Calculated properties

GaN (space group P63mc, #186), ordered alloy with Sc substituting for 1 of 2 Ga atoms, wurtzite structure, neutral GaScN2 cell of symmetry P3m1, Sc fills whole (0001) planes, in tension along [0001], other stresses relaxed / RPBE / true tensile stress σ at ε = 15% 21.2 GPa / true tensile stress σ at ε = 17.5% 21.7 GPa / true tensile stress σ at ε = 18.8% 21.4 GPa / true tensile stress σ at ε = 20% 20.7 GPa
C (space group Fd-3m, #227), Ge_C at the (111) intrinsic stacking fault, charge 0 / PBEsol on rescaled r2SCAN geometries (VASP) (remark: not checked against measurements) / segregation energy at the site closest to the fault plane (negative = bound) -0.486 eV
aqueous C2H2O2S²⁻, singlet; ligand, in any protonation state: thioglycolate / B3LYP-D4/C-PCM with no outer waters / zero-point energy correction 104.7 kJ/mol
wurtzite ZnO with 66.7% Mg on the cation sublattice, (0001) film at -2% biaxial strain, one quasi-random Mg32Zn16O48 cell / LDA (remark: not checked against measurements) / longitudinal sound velocity v33^D 7.87 km s⁻¹
Pca2_1 ZrO2 (101) slab in vacuum (8 cation layers), polar axis c, with 3 H2O taken up on each face per 37 Å² cell / r2SCAN+rVV10 (remark: not checked against measurements; it may have no barrier to the lower form; only metastable) / ⟨d(M–OH)⟩ for μ_3-OH on the P+ face 2.30 Å / average Bader charge of OH coordinated to 3 cations on the positively polarized surface -0.70 e / average cation–H2O bond length for 1-fold coordinated H2O on the positive polar surface 2.22 Å / average net Bader charge of 1-fold cation-coordinated H2O at the positive polar surface -0.02 e
aqueous Sc-O scission with the HF/H3O⁺ pair as the etchant (Sc(OH)F(H2O)-OSc(OH)2(H2O) cluster for Sc2O3), 3 further explicit waters, etchant at 1 mol/L, its parts already together, a path on which the metal first binds the new group / LC-ωPBE-D3(BJ)/SMD//B3LYP-D4 (remark: this method missed its lab check; includes the metal's uptake of water; the metal may hold too few waters; forms with a further bridge, which can be much lower, were left out) / complexation free energy at 25 °C (reactant complex minus separated reactants) -143.1 kJ/mol / ΔG of TS1 for Sc-F bond formation at 25 °C with respect to the separate reactants -136.2 kJ/mol / ΔG(INT) relative to isolated reactants (bond unbroken, new metal-bound group other than H₂O, T = 25 °C) -189.4 kJ/mol / Gibbs free energy change ΔG on going from the separated reactants to the second TS (Sc–O scission) at 25 °C -141.7 kJ/mol / ΔG of the product complex vs. separated reactants (25 °C) -171.9 kJ/mol
second intermediate in the aqueous cleavage of the Si-O bond of Si(OSiH3)3-OSiH3 (a cluster model of SiO2) by acid hydrolysis with H3O⁺, 3 further explicit waters, etchant at 1 mol/L, associative path; at this point: adduct / B3LYP-D4/C-PCM / r(Si–O_leaving) 1.969 Å
the Σ11 (77-1)/(-5-57)[1-10] asymmetric tilt grain boundary in fcc Rh / r2SCAN / radius of the largest interstitial hole, to the nearest nucleus 2.11 Å
gas-phase dissociation AlH2(NHMe) → AlH2 + NHMe / PBE0-D3(BJ)//ωB97X-D3(BJ) (remark: not checked against measurements) / energy required to break the bond at T = 0 K 4.11 eV
otherwise H-passivated Si(001)-2×1 surface with non-rebonded SB steps, reaction SiH4(g) → SiH3* + H* (dissociative adsorption) at two neighbouring atoms of a step's edge (bare Si and bare Si), 4.73 nm² cell / transition-state theory on rev-vdW-DF2//r2SCAN+rVV10 (remark: r2SCAN+rVV10 missed its lab check on barriers; a spin crossing wasn't calculated) / log10 r (r in s⁻¹ per free site), from the gas phase at 1 Torr and 400 °C 4.0 / log10 r (r in s⁻¹ per free site), from the gas phase at 1 Torr and 600 °C 3.7 / log10 r (r in s⁻¹ per free site), from the gas phase at 1 Torr and 800 °C 3.6 / log10 r (r in s⁻¹ per free site), from the gas phase at 1 Torr and 1000 °C 3.6
monoclinic (P21/c) HfO2 with Tb on 12.5% of the cation sites and compensating vacancies on 3.12% of the O sites, stress-free, one quasi-random Hf28Tb4O62 cell / LDA (remark: not checked against measurements) / smallest of the three pseudocubic lattice parameters 5.103 Å / bpc (apc ≤ bpc ≤ cpc) 5.162 Å / maximum pseudocubic lattice parameter 5.251 Å
B4 ZnO, As on the Zn site (AsZn), charge +2, spin 1/2, about C3v symmetry, nucleus: Zn with 4 O at 1.96 to 1.99 Å, 5.63 Å from the atom with the most spin, mean of 3 alike / PBEsol on HSE06 geometries (remark: this charge is never the stable one; the isotropic part lacks core polarization) / isotropic hyperfine coupling constant of ⁶⁷Zn 1.52 MHz / Zn-67 anisotropic HFCC A_dip (A∥ = A_iso + 2A_dip) 0.11 MHz
an SnS-type monolayer of SnSe, at -2% biaxial strain, uniform polarization reversal at fixed lattice / r2SCAN+rVV10 (remark: not checked against measurements) / energy barrier for polarization reversal 38.70 meV per 4-atom cell
Zn(hfac) adsorbed on Cu(111), hfac: hexafluoroacetylacetonate / r2SCAN+rVV10//rev-vdW-DF2 (remark: the same calculation in rev-vdW-DF2 missed its lab check) / formation energy w.r.t. Zn(s) + H2O(g) + CH4(g) + HF(g) + H2(g) 9.13 eV
aqueous [TiF(H2O)5]²⁺, octahedral, doublet / B3LYP-D4/C-PCM with no outer waters / harmonic wavenumber of the highest-frequency mode 3818 cm-1
third intermediate in the aqueous cleavage of the Si-O bond of SiF3-OSO2OH (a cluster model of SiO2 in sulfuric acid) by F⁻, 3 further explicit waters, etchant at 1 mol/L, associative path; at this point: adduct / B3LYP-D4/C-PCM / r(Si–O_leaving) 1.969 Å
NiAl (space group Pm-3m), Ag migration by the vacancy mechanism, on Al's site, paired with a vacancy of Al / r2SCAN / QB(Ag, TS) from Bader charge analysis -0.03 e / μ(Ag) at the transition state 0.0 μ_B / relaxation volume ΔV_rel at the transition state 4.2 Å³ / d_min(Ag-Ni) at the TS 2.41 Å
amorphous InGaZnO4 quenched at 3 K/ps, Zn atom (neighbours O at 1.91, 1.95 and 1.98 Å; nearest metal In at 2.95 Å; 2.08 Å from the defect) at an O vacancy (charge +1; the missing O was bonded to 1 Ga and 3 Zn; nearest metals Ga at 1.8 Å, Zn at 2.1 Å, Zn at 2.9 Å, Zn at 3.1 Å and Ga at 3.3 Å) / LAK on r2SCAN geometries (remark: not checked against measurements; a learned potential made the glass; it may ionize in a larger cell; the isotropic part lacks core polarization; this form is never the stable one in HSE06) / ⁶⁷Zn isotropic hyperfine parameter A_iso 33.3 MHz / principal value of A(⁶⁷Zn) with the smallest magnitude 29.1 MHz / intermediate-magnitude ⁶⁷Zn A-tensor principal component 32.1 MHz / ⁶⁷Zn HFC tensor principal value of greatest magnitude 38.7 MHz
zinc-blende GaP, Sn on the P site (SnP), charge -1 / HSE06 / distance between Sn and its 4 nearest Ga neighbours 2.49 Å / radial force constant kr between Sn and each of its 4 nearest Ga neighbours 9.1 eV/Å²
sinoite (Si2ON2), Ca on the Si site (CaSi) / HSE06 / 0–0 transition energy for electron capture starting from charge state -1 4.31 eV / relaxation energy for electron capture in charge state -1 1.81 eV / average phonon energy for electron capture in charge state -1 73 meV / classical CC-diagram barrier to nonradiative electron trapping by a defect of charge -1 0.86 eV / photoluminescence peak energy for radiative recombination of a conduction-band electron with the defect in charge state -1 2.50 eV / photoluminescence linewidth at room temperature for recombination of a conduction-band electron with the defect in charge state -1 0.91 eV
zinc-blende SiGe (space group F-43m, #216), C-H pair (C_Si–H_i), an ordered alloy, charge 0, spin 1/2, about C3v symmetry, nucleus: Si with 4 Ge at 2.39 to 2.40 Å, 5.81 Å from the atom with the most spin, mean of 3 alike / PBEsol on HSE06 geometries / net spin within the atom's Voronoi cell 0.025 electrons
4H-SiC, B-F pair (BSi–FC), 4H polytype, charge 0, on the C site with 4 Si at 1.89 Å and the Si site with 4 C at 1.89 to 1.90 Å, atom: B with 3 C at 1.64 to 1.66 Å, part of the defect / r2SCAN ΔSCF (remark: such values missed their lab check, which had only other elements) / B 1s core-level shift with respect to B_Si in the -1 charge state 0.98 eV / initial-state component of the B 1s XPS chemical shift, referenced to boron substituting for silicon in the -1 charge state 1.01 eV / core-hole screening contribution to the B 1s binding-energy shift with respect to substitutional B_Si with charge -1 -0.03 eV
Al7GaN8 (space group Cm, #8), Ru on the Ga site (RuGa), an ordered alloy / r2SCAN (remark: this charge state isn't settled) / net atomic charge of Ru from Bader analysis, defect charge state -1 0.80 e
Si2H6* dissociation to SiH3SiH2* + H* over Si-terminated HfSi(210) (lattice constants b < c < a) / optB88-vdW//rev-vdW-DF2 (remark: the same calculation in rev-vdW-DF2 missed its lab check) / barrier height from the adsorbed reactant to the transition state 0.26 eV / transition-state energy referenced to the vapor-phase reactant -1.35 eV